First-principles data

Q: What does HSE06 hybrid DFT give for aluminium telluride [#167]?
A: The computed energy band gap is 0.60 eV.
Measurements on Al2Te3 (phase not stated) find a band gap of 2.4 eV.

Task: estimate the rVV10 result for SnVSe$_{2}$Te$_{2}$ [#10] (remark: not the ground state).
Answer: volume 27.1 A^3/atom

Task: estimate the DD-r²SCANH result for BiCsSSe [#160] (-0.8% biaxial strain in the (0001) plane).
Answer: computed minimum vertical band gap 2.538 eV

Task: estimate the HSE06+D3(BJ) result for NaNCO [#148].
Answer: computed energy band gap 6.43 eV

Q: What does PET-MAD-S 1.6 (machine-learned potential) give for Mg2CdZnSe4 [Cm] (remark: without LO-TO splitting)?
A: The maximum zone-center phonon frequency (no LO-TO splitting) is 306 cm⁻¹.

Q: What does HSE06+D3 give for Ga$_{3}$In$_{5}$Te$_{4}$Se$_{4}$ [#156]?
A: The volume is 31.1 A^3/atom.

Task: estimate the rMS-RPBEl result for Fe3MnSi4 [R3].
Answer: total magnetic moment per atom 0.53 μ_B/atom

Task: estimate the HSE06 hybrid DFT result for B2 ruthenium monoaluminide (+1.6% biaxial strain in the (110) plane, other dimensions held).
Answer: near-Fermi-level density of states (DOS, window half-width ≈ 0.2 eV) 0.647 states/eV per atom, average Fermi velocity 6.542 10⁵ m/s, strain energy per atom 10.93 meV per atom and half-trace of the in-plane stress tensor (compression negative) 7.894 GPa

Q: What does TM give for SrNiPb2 [Cmcm]?
A: The near-Fermi-level density of states (DOS, window half-width ≈ 0.2 eV) is 0.614 states/eV per atom.

Q: What does r2SCAN meta-GGA give for the nickel rhodium fluoride NiRhF$_{6}$ [#148] (on the lattice of GeRhF6)?
A: The maximum atom-resolved spin moment is 1.825 μB.

Task: estimate the vdW-DF-cx result for In3GaAl2As6 [Cm].
Answer: formation energy -0.27 eV/atom

Task: estimate the r2SCAN meta-GGA result for the rubidium ruthenium oxide Rb$_{4}$RuO$_{4}$ [#12].
Answer: mean radius of the first coordination shell around the rubidium site 2.884 Å